DFT results

PdPtAgZn [I4/mmm, no. 139] was studied in DFT-PBEsol, where its compression modulus equals 176 GPa.
Within PET-OMat-S (machine-learned potential), Ba2CaPbSe4 [P2/m, no. 10] is found to have a compression modulus of 40 GPa.
Ag2Al2S3Te [C2, no. 5] was studied in DFT-PBEsol, where its compression modulus equals 65 GPa.
Within DFT-PBEsol, Cd2ZnS2Te [I-4m2, no. 119] is found to have a compression modulus of 58 GPa.
Within SevenNet-l3i5 (machine-learned potential), BaScSn [P4/nmm, no. 129] (remark: doubtful: it relaxed to a cell whose proportions differ from the given one's by over 8%) is found to have a compression modulus of 26 GPa.
Within DFT-PBEsol, Y2VPO8 [I-4m2] is found to have a compression modulus of 141 GPa.
Within PET-OMAD-S (machine-learned potential), Nb2W3C2N3 [P3m1] is found to have a compression modulus of 334 GPa.
Within DFT-PBEsol, CaIrRuSi2 [I-4m2] is found to have a compression modulus of 142 GPa.
In2BN2P [Imm2, no. 44] was studied in DFT-PBEsol, where its compression modulus equals 137 GPa.
AlNb2W3 [P4/mmm, no. 123] was studied in PET-MAD-S 1.6 (machine-learned potential), where its compression modulus equals 187 GPa.
Within MACE-MPA-0 (machine-learned potential), BaCa2O3 [Immm, no. 71] is found to have a compression modulus of 79 GPa.
Within PBEsol+D3(BJ), MgHg2Te3 [Imm2, no. 44] is found to have a compression modulus of 48 GPa.
Within hybrid DFT (HSE06), TiSi5C6 [P3m1, no. 156] is found to have a compression modulus of 220 GPa.
Within DFT-PBEsol, K3ZnF6 [P-1, no. 2] is found to have a compression modulus of 35 GPa.
Within DFT-PBEsol, CaPdGa2Si [I4mm] is found to have a compression modulus of 84 GPa.
Cd4HgZnTe6 [P3m1] was studied in Stillinger-Weber (force field), where its compression modulus equals 45 GPa.